{"compound": "As3Ga7N2P2", "space_group": "R3m, rhombohedral", "system": "+0.75% (0001) biaxial strain", "method": "PET-OMat-S (machine-learned potential)", "softest optical mode frequency at q = 0 (negative if unstable) [cm⁻¹]": 36.61}
{"compound": "Al2MgSe4", "space_group": "Fd-3m, cubic", "method": "PBEsol", "softest optical mode frequency at q = 0 (negative if unstable) [cm⁻¹]": 81.89, "⟨ε∞⟩": 6.954, "n∞ (orientational average)": 2.637, "optical birefringence (extraordinary minus ordinary)": 0.000}
{"compound": "Rh2Zn", "space_group": "Fd-3m, cubic", "method": "HSE06", "softest optical mode frequency at q = 0 (negative if unstable) [cm⁻¹]": -117.3}
{"compound": "Al3P3S3Tl2", "space_group": "Pm, monoclinic", "method": "PET-OMAD-S+D3(BJ) (machine-learned potential)", "softest optical mode frequency at q = 0 (negative if unstable) [cm⁻¹]": 29.19}
{"compound": "Ca2S3Y", "space_group": "P-3m1, trigonal", "system": "uniaxial strain ∥ [0001]: +3%", "method": "HSE06", "softest optical mode frequency at q = 0 (negative if unstable) [cm⁻¹]": 113.8}
{"compound": "Be2SSe", "space_group": "I-42d, tetragonal", "method": "PET-OMAD-S+D3(BJ) (machine-learned potential)", "softest optical mode frequency at q = 0 (negative if unstable) [cm⁻¹]": 153.5, "mean κ_lat (T = 300 K) [W m-1 K-1]": 68.06, "basal-plane (⊥ c) lattice thermal conductivity at T = 300 K [W m-1 K-1]": 67.47, "c-axis phonon thermal conductivity κph at T = 300 K [W m-1 K-1]": 69.23, "mean κ_lat of the monoisotopic crystal at T = 300 K [W m-1 K-1]": 89.61}
{"compound": "AlInMgO4", "space_group": "R3m, rhombohedral", "system": "uniaxial strain ∥ [0001]: +3%", "method": "PBEsol", "softest optical mode frequency at q = 0 (negative if unstable) [cm⁻¹]": 114.3, "mean κ_lat (T = 300 K) [W m-1 K-1]": 23.89, "basal-plane (⊥ c) lattice thermal conductivity at T = 300 K [W m-1 K-1]": 27.99, "c-axis phonon thermal conductivity κph at T = 300 K [W m-1 K-1]": 15.71, "mean κ_lat of the monoisotopic crystal at T = 300 K [W m-1 K-1]": 24.07}
{"compound": "Sr2PbO4-type Cd2O4Sn", "system": "uniaxial strain ∥ [001]: +2.25%", "method": "PBEsol", "softest optical mode frequency at q = 0 (negative if unstable) [cm⁻¹]": 75.32, "mean κ_lat (T = 300 K) [W m-1 K-1]": 5.286, "mean κ_lat of the monoisotopic crystal at T = 300 K [W m-1 K-1]": 5.327}